DFT-HSE06 gives neutral Ar at an interstitial site in HfPt₄In (P2₁/m) (24-atom host supercell) an electronic density of states near the Fermi level (within about 0.4 eV) of 0.224 states/eV per atom. r2SCAN+rVV10 predicts that a neutral missing Mo atom in MoPtNi₂ (I4/mmm) (32-atom host supercell) has an electronic density of states near the Fermi level (within about 0.4 eV) of 0.809 states/eV per atom. DFT-r2SCAN predicts that a neutral missing Rh atom in Zr₃Fe₂Rh (P4/mmm) (24-atom host supercell) has an electronic density of states near the Fermi level (within about 0.4 eV) of 0.759 states/eV per atom, an electron spin polarization in an energy window around EF of -8.16 %, a net magnetic moment of the simulation cell (spin only) of 5.283 Bohr magnetons and a largest single-site spin moment (m_max) of 1.758 Bohr magnetons. DFT-HSE06 gives an Ag dopant on a Ni site in MgNiAu₆ (P4/mmm) (1 of 4 replaced) an electronic density of states near the Fermi level (within about 0.4 eV) of 0.288 states/eV per atom. WC gives a Na dopant on a Ti site in B2 TiRu (Pm3̄m) (12.5% Na-doped) an electronic density of states near the Fermi level (within about 0.4 eV) of 0.494 states/eV per atom. vdW-DF-cx gives TiVMn2S8 (P-1) an electronic density of states near the Fermi level (within about 0.4 eV) of 0.510 states/eV per atom, an electron spin polarization in an energy window around EF of 10.04 % and a largest single-site spin moment (m_max) of 2.733 Bohr magnetons. DFT-HSE06 gives Pt₂Cu₅ (C2/c) an electronic density of states near the Fermi level (within about 0.4 eV) of 0.243 states/eV per atom. DFT-HSE06 predicts that a neutral Ga-on-Sc antisite in Y₂ScGa₆ (P3̄1m) (54-atom host supercell) has an electronic density of states near the Fermi level (within about 0.4 eV) of 0.338 states/eV per atom. DFT-r2SCAN gives Y₂PtNiC (P4/mmm) an electronic density of states near the Fermi level (within about 0.4 eV) of 0.464 states/eV per atom. v2-sregTM predicts that a neutral Sr-on-Pt antisite (12-fold site) in SrPt3P (Pm) (30-atom cell) has an electronic density of states near the Fermi level (within about 0.4 eV) of 0.435 states/eV per atom. SCAN+rVV10 gives LiRaAgAs₂ (F222) an electronic density of states near the Fermi level (within about 0.4 eV) of 0.187 states/eV per atom. DFT-HSE06 gives Rh3S8 (R-3) an electronic density of states near the Fermi level (within about 0.4 eV) of 0.261 states/eV per atom. SOGGA gives Al substituting for Ga (site 1 of 3) in La2Au3ZnGa4 (P-4m2) (1 in 16) an electronic density of states near the Fermi level (within about 0.4 eV) of 0.467 states/eV per atom. SG4 gives Ti3VC2 (P63/mmc) (remark: doubtful: the cells may differ in a second way, such as a distortion that only some of them made, so their differences needn't come from the stated change) an electronic density of states near the Fermi level (within about 0.4 eV) of 0.755 states/eV per atom. DFT-PBEsol gives an Au dopant on a Pd site (site 1 of 3) in Ca₆Pd₅ (C2/m) (1 of 15 replaced) an electronic density of states near the Fermi level (within about 0.4 eV) of 0.391 states/eV per atom. rMS-RPBEl gives a Ga dopant on a Si site (9-fold site) in PdNi₂Si₄ (R3̄m) (1 of 16 replaced) an electronic density of states near the Fermi level (within about 0.4 eV) of 0.274 states/eV per atom. vdW-DF-C09 gives KAu₃Sn₃ (Pmmn) an electronic density of states near the Fermi level (within about 0.4 eV) of 0.334 states/eV per atom. DFT-PBEsol gives a Sb dopant on a Sn site in SnGe₅Si₂ (Pmm2) (1 of 4 replaced) an electronic density of states near the Fermi level (within about 0.4 eV) of 0.218 states/eV per atom. DFT-r2SCAN gives LaRuRhAs₂ (I4̄m2) an electronic density of states near the Fermi level (within about 0.4 eV) of 0.533 states/eV per atom. DFT-PBEsol gives Ti₂NbCo₈Al (Fmmm) (remark: doubtful: the average over energy may be far from the value at the Fermi level itself, and can even change the other way) an electronic density of states near the Fermi level (within about 0.4 eV) of 1.051 states/eV per atom. DFT-HSE06 gives Y19ZrIn12 (C2) an electronic density of states near the Fermi level (within about 0.4 eV) of 0.615 states/eV per atom. DFT-PBEsol predicts that a Hg dopant on a Zn site (next to 1 Rh, 9 Ti and 4 Zn) in Ti₃RhZn₂ (P4mm) (1 of 8 replaced) has an electronic density of states near the Fermi level (within about 0.4 eV) of 0.810 states/eV per atom. r2SCAN+rVV10 predicts that a neutral missing Se atom (site 1 of 4) in W₃SnS₄Se₄ (Pm) (24-atom host supercell) has an electronic density of states near the Fermi level (within about 0.4 eV) of 0.172 states/eV per atom. DFT-HSE06 predicts that BaInAs (Pnma) has an electronic density of states near the Fermi level (within about 0.4 eV) of 0.152 states/eV per atom. DFT-PBEsol predicts that a neutral missing Ba atom (next to 5 Ag and 2 Cu) in Ba₄Ag₃Cu (Pmm2) (32-atom host supercell) has an electronic density of states near the Fermi level (within about 0.4 eV) of 0.726 states/eV per atom. DFT-r2SCAN gives Ba2Cu4GeSb3 (C222) an electronic density of states near the Fermi level (within about 0.4 eV) of 0.339 states/eV per atom. DFT-r2SCAN predicts that a neutral missing Sb atom (site 2 of 3) in Y₂ZnSb₄ (P4̄m2) (28-atom host supercell) has an electronic density of states near the Fermi level (within about 0.4 eV) of 0.320 states/eV per atom. MS1 gives an In dopant on a Mg site (next to 4 Mg and 12 Zn) in Mg₃TiZn₈ (P3m1) (1 of 9 replaced) an electronic density of states near the Fermi level (within about 0.4 eV) of 0.464 states/eV per atom. DFT-HSE06 predicts that a Pt dopant on a Ni site in L12 Ni₃In (1 of 24 replaced) (remark: doubtful: the cells may be in different spin or electronic states, so their differences needn't come from the stated change) has an electronic density of states near the Fermi level (within about 0.4 eV) of 0.343 states/eV per atom, an electron spin polarization in an energy window around EF of -23.35 %, a net magnetic moment of the simulation cell (spin only) of 11.94 Bohr magnetons and a largest single-site spin moment (m_max) of 0.762 Bohr magnetons. DFT-r2SCAN gives Ti₂CoCu₃Al₂ (Pm) an electronic density of states near the Fermi level (within about 0.4 eV) of 0.643 states/eV per atom. WC gives a Mo dopant on a Hf site in HfPdSn (P6₃mc) (1 of 12 replaced) an electronic density of states near the Fermi level (within about 0.4 eV) of 0.334 states/eV per atom. rev-vdW-DF2 predicts that Y6SbP2S3 (P-1) has an electronic density of states near the Fermi level (within about 0.4 eV) of 0.318 states/eV per atom.